Simulation summary

V2Mo5 in C2/m, (001) surface, 20.4 Å film | r²SCAN | E_vac − EF 3.71 eV
Fe4Ge in I4/m, (110) surface, 8.7 Å film | HSE06 (remark: doubtful) | E_vac − EF 3.78 eV